Calculated properties

| formula | space group | theory | B/G ratio | speed of longitudinal sound waves [km s⁻¹] | vt [km s⁻¹] | average sound speed v_avg [km s⁻¹] | Debye temperature θD [K] | κph,min [W/m·K] |
|---|---|---|---|---|---|---|---|---|
| PtIn6Ge2O9 | Fm-3m, no. 225 | DFT (r2SCAN) | 2.48 | 5.33 | 2.73 | 3.06 | 375 | 1.0 |